formula & space group & case & functional & remark & result \\
\hline
wurtzite InN & P63mc & As on In's site, charge +2, no free-carrier scattering, averaged over directions & HSE06 (partly with r2SCAN force constants) + T-matrix and Boltzmann transport & the same calculation in r2SCAN missed its lab check on dopants that give free carriers; the defect's scattering is probably a little low & defect density threshold for 10% suppression of κ$_{ph}$ at room temperature 5.6e+18 cm^-3; defect density threshold for 50% suppression of κ$_{ph}$ at room temperature 1.2e+20 cm^-3 \\
electron-attachment-induced cleavage of vapor-phase SO$_{2}$Cl into neutral SOCl and the atomic oxygen anion & - & - & PBE0-D3(BJ)//ωB97X-D3(BJ) & not checked against measurements & E$_{th}$ (thermochemical, 0 K) 2.26 eV \\